PBEsol+DMFT run on Ni12AlP3 (P4/mmm, #123) finished: largest lasting magnetic moment of any d shell in the paramagnetic regime = 0.089 μB, maximum equal-time d-shell moment = 1.014 μB, quasiparticle mass renormalisation = 1.433
PBEsol+DMFT run on HfTa2NbC3 (R3m, #160) finished: largest lasting magnetic moment of any d shell in the paramagnetic regime = 0.093 μB, maximum equal-time d-shell moment = 1.678 μB, quasiparticle mass renormalisation = 1.022
PBEsol+DMFT run on V4PbC2As (P-6m2, #187) finished: largest lasting magnetic moment of any d shell in the paramagnetic regime = 0.278 μB, maximum equal-time d-shell moment = 1.840 μB, quasiparticle mass renormalisation = 1.279
PBEsol+DMFT run on Li2CrBr4 (C2/m, #12), +1.6% biaxial strain parallel to (010), zero out-of-plane strain finished: largest lasting magnetic moment of any d shell in the paramagnetic regime = 3.995 μB, maximum equal-time d-shell moment = 4.050 μB
PBEsol+DMFT run on Ag3CuBr8 (R-3m), at 4 GPa finished: largest lasting magnetic moment of any d shell in the paramagnetic regime = 0.005 μB, maximum equal-time d-shell moment = 0.226 μB, quasiparticle mass renormalisation = 1.000
PBEsol+DMFT run on CrPt5 (Cmmm, #65) finished: largest lasting magnetic moment of any d shell in the paramagnetic regime = 3.151 μB, maximum equal-time d-shell moment = 3.480 μB
PBEsol+DMFT run on MnNi5 (Cmmm, #65) finished: largest lasting magnetic moment of any d shell in the paramagnetic regime = 3.369 μB, maximum equal-time d-shell moment = 3.567 μB
PBEsol+DMFT run on NiPt5Zn4 (P4/mmm, #123) finished: largest lasting magnetic moment of any d shell in the paramagnetic regime = 0.491 μB, maximum equal-time d-shell moment = 1.046 μB, quasiparticle mass renormalisation = 1.689
PBEsol+DMFT run on BaPdPt2O6 (Cmmm, #65) finished: largest lasting magnetic moment of any d shell in the paramagnetic regime = 0.000 μB, maximum equal-time d-shell moment = 0.851 μB
PBEsol+DMFT run on Ti5Fe4Au (P4/mmm, #123) finished: largest lasting magnetic moment of any d shell in the paramagnetic regime = 0.162 μB, maximum equal-time d-shell moment = 1.691 μB, quasiparticle mass renormalisation = 1.249
PBEsol+DMFT run on Hf2CrMn (Fm-3m) finished: largest lasting magnetic moment of any d shell in the paramagnetic regime = 1.871 μB, maximum equal-time d-shell moment = 2.580 μB, quasiparticle mass renormalisation = 2.677
PBEsol+DMFT run on AlB2-type CrB2 (P6/mmm) finished: largest lasting magnetic moment of any d shell in the paramagnetic regime = 0.823 μB, maximum equal-time d-shell moment = 2.037 μB, quasiparticle mass renormalisation = 2.011
PBEsol+DMFT run on MnAl (Pm-3m, #221) finished: largest lasting magnetic moment of any d shell in the paramagnetic regime = 2.516 μB, maximum equal-time d-shell moment = 2.934 μB
PBEsol+DMFT run on Mn2Fe3Pt3 (R3m, #160), at a pressure of 12 GPa finished: largest lasting magnetic moment of any d shell in the paramagnetic regime = 2.050 μB, maximum equal-time d-shell moment = 2.609 μB, quasiparticle mass renormalisation = 3.155
PBEsol+DMFT run on Nb4TiC3 (P63/mmc, #194) finished: largest lasting magnetic moment of any d shell in the paramagnetic regime = 0.362 μB, maximum equal-time d-shell moment = 1.695 μB, quasiparticle mass renormalisation = 1.180
PBEsol+DMFT run on rhombohedral V2O3, at a pressure of 9 GPa finished: largest lasting magnetic moment of any d shell in the paramagnetic regime = 1.503 μB, maximum equal-time d-shell moment = 2.019 μB, quasiparticle mass renormalisation = 4.312